{"compound": "Fe-Co-Al compound FeCo₃Al₂", "space_group": "P4/mmm, no. 123", "system": "+1% [001] uniaxial strain", "method": "MGGAC", "density of states within about 0.2 eV of the Fermi level [states/eV per atom]": 0.218, "spin polarisation near the Fermi level [%]": 31.97, "largest spin moment on one atom [μB]": 3.031}